{"compound": "SiMe3Cl adsorbed on α-cristobalite SiO2(101) with 4.9 single silanols per nm²", "system": "non-dissociative adsorption, θ = 0.61 nm⁻²", "method": "r²SCAN+rVV10", "net Bader charge on the adsorbate [e]": 0.04, "vacuum level shift on adsorption [eV]": -0.52}
{"compound": "CH3O adsorbed on Mo(110) precovered with 2.3 (Cp) per nm²", "system": "1.75 nm² cell", "method": "rev-vdW-DF2", "net Bader charge on the adsorbate [e]": -0.65, "work function change on adsorption [eV]": -0.05, "highest harmonic wavenumber of the adsorbate [cm-1]": 2990}
{"compound": "Ru(tmm)(CO)3 adsorbed on Ru(0001) precovered with 3.1 tmm per nm²", "system": "1.59 nm² cell, tmm: trimethylenemethane", "method": "rev-vdW-DF2", "net Bader charge on the adsorbate [e]": -0.02, "work function change on adsorption [eV]": 0.11, "highest harmonic wavenumber of the adsorbate [cm-1]": 3134}